We ran HSEsol on a sheet of ZrMo2O8 (+3.2% uniaxial strain in its plane, at right angles to a shortest lattice vector) and found that its computed bandgap is 4.66 eV.
We ran HSE06+D3(BJ) on RbKAl2F8 (Cmmm) and found that its computed bandgap is 9.44 eV.
We ran LDA on NbSnS₂ (P6₃/mmc) and found that its computed bandgap is 0.00 eV.
When MgZrS₃ (P1) is calculated with HSE06, the computed bandgap is 1.28 eV.